1. monoclinic In₂Ni₂Ca (C2/m, No. 12), (001) surface plane, spin-restricted: r2SCAN meta-GGA work function 3.97 eV
2. tetragonal ZnNiAs (P4/nmm, No. 129), H interstitial (Hᵢ): r2SCAN meta-GGA binding energy of one added H atom -0.96 eV, volume that one added H atom takes up 4.6 Å³, change of the cell's net moment with one H atom added 0.00 μB